ωB97M-V on a saddle from the learned potential OrbMol-v2 predicts that the gas-phase ligand-exchange reaction RhF6 + Al(C2H5)3 → Rh(C2H5)F5 + Al(C2H5)2F (remark: not checked against measurements; DFT didn't confirm this saddle) has a transition-state electronic energy relative to the separated reactants (quartet path) of -259.0 kJ/mol.
ωB97M-V on a saddle from the learned potential OrbMol-v2 predicts that the protonolysis reaction Ir(CH3O)F5(g) + CH3OH(g) → Ir(CH3O)2F4(g) + HF(g) (remark: not checked against measurements; DFT didn't confirm this saddle; strong spin-orbit coupling is left out) has a transition-state electronic energy relative to the separated reactants (quartet path, step 1 of 2) of 11.7 kJ/mol.
r²SCAN-D4 on a saddle from the learned potential OrbMol-v2 gives the gas-phase oxidative addition MoI4 + N2H4 → Mo(NH2)2I4 (remark: not checked against measurements; DFT didn't confirm this saddle) a saddle-point electronic energy relative to the reactant asymptote on the singlet PES (step 2 of 2) of 41.0 kJ mol⁻¹.
r²SCAN-D4 on a saddle from the learned potential OrbMol-v2 predicts that the gas-phase protolysis MoHCp(CO)3 + CH3OH → Mo(CH3O)Cp(CO)3 + H2 (remark: not checked against measurements; DFT didn't confirm this saddle) has a singlet transition-state energy without ZPE relative to the free reactants of 203.4 kJ mol⁻¹.